Simulation summary

In<sub>3</sub>Sb<sub>3</sub>SeTe<sub>4</sub>S<sub>4</sub> (space group Cm) / MS2 (remark: doubtful: it includes the strain energy of another functional's geometry) / alloy formation enthalpy from the Cm parent compounds In<sub>3</sub>Sb<sub>3</sub>SeTe<sub>8</sub> and In<sub>3</sub>Sb<sub>3</sub>SeS<sub>8</sub>: 18.21 meV atom⁻¹